Computed values

Formula  Space group  Case  Method  Remark  Result
BiSbSe3  -  freestanding sheet  GLLB-SC  -  harmonic mean of the directional hole effective masses 0.632 m₀
HfGeSiO6  P2, No. 3  -  GGA-PBE  doubtful  harmonic mean of the directional hole effective masses 2.551 m₀
Mg2SnSiO6  R3, No. 146  -  GGA-PBE  doubtful  harmonic mean of the directional hole effective masses 2.115 m₀
InAlPSb  P3m1, No. 156  -  r²SCAN+D3(BJ)  -  harmonic mean of the directional hole effective masses 0.220 m₀
SrCu2S2  I4/mmm, No. 139  -  GGA-PBEsol  -  harmonic mean of the directional hole effective masses 1.254 m₀; Hill shear modulus 30.48 GPa; Young's modulus (Voigt–Reuss–Hill average) 81.24 GPa; C11 155.8 GPa; C12 32.63 GPa
ZnGaAlO4  Imma, No. 74  -  GGA-PBE  doubtful  harmonic mean of the directional hole effective masses 1.503 m₀
SrSnO2  P21/m, No. 11  +0.75% shear strain between [001] and [010]  GGA-PBE  -  harmonic mean of the directional hole effective masses 2.830 m₀
Ga4Al2SbPAs4  C2, No. 5  -  GGA-PBEsol  -  harmonic mean of the directional hole effective masses 0.125 m₀